Simulation summary

- MgPd3Pt2 (space group No. 164): PET-OMat-S (machine-learned potential) wavenumber of the lowest-lying optical phonon at the Brillouin zone centre (negative if imaginary) 69.39 1/cm
- ScAlO3 (space group No. 161): DFT-PBEsol CBM effective mass 2.66 m_0
- HfZn2Si (space group No. 123): PET-OMat-S (machine-learned potential) (remark: without LO-TO splitting) top zone-centre optical mode 289 1/cm
- AlB2P2As (space group No. 119), -1.5% biaxial strain parallel to (100): DFT-r2SCAN wavenumber of the lowest-lying optical phonon at the Brillouin zone centre (negative if imaginary) 156.9 1/cm, mean κ_lat (T = 300 K) 135.4 W m⁻¹ K⁻¹, basal-plane (⊥ c) lattice thermal conductivity at T = 300 K 161.5 W m⁻¹ K⁻¹, κl,avg (300 K, no isotope scattering) 138.3 W m⁻¹ K⁻¹
- Y2O2Se (space group No. 164), uniaxially strained by -1% along [11-20]: DFT-r2SCAN strain energy per atom 0.893 meV atom⁻¹, uniaxial tensile stress (negative in compression) -1.572 GPa
- Cd2SnSiP4 (space group No. 121): DFT-PBEsol polycrystalline shear modulus in the Voigt-Reuss-Hill approximation 32.81 GPa, Hill-averaged Young's modulus 85.59 GPa, single-crystal elastic constant C11 97.14 GPa, single-crystal elastic constant C12 59.28 GPa, single-crystal elastic constant C13 58.44 GPa
- Ba4SbICl4 (space group Cm), +0.5% uniaxial strain along [010]: DFT-HSE06 calculated VBM–CBM gap 2.3 eV
- Zn3S2Te (space group I-4m2), +3.6% biaxial strain in the (001) plane: DFT-r2SCAN average volume per atom 23 Å3/atom
- ZrS3 (space group P21/m), -1.2% biaxial strain in the (001) plane: GFN1-xTB (tight binding) (remark: doubtful: it relaxed to a cell whose proportions differ from the given one's by over 8%) average volume per atom 19 Å3/atom
- MgInCu3Ag (space group No. 160): DFT-r2SCAN (remark: without LO-TO splitting) top zone-centre optical mode 288 1/cm
- TaMo5 (space group Cmmm), at 15 GPa: DFT-r2SCAN (remark: without LO-TO splitting) top zone-centre optical mode 294 1/cm
- Fe2GaGe (space group No. 225): PBEsol+SOC density of states N(E) averaged over approximately EF ± 0.2 eV 0.946 states/eV per atom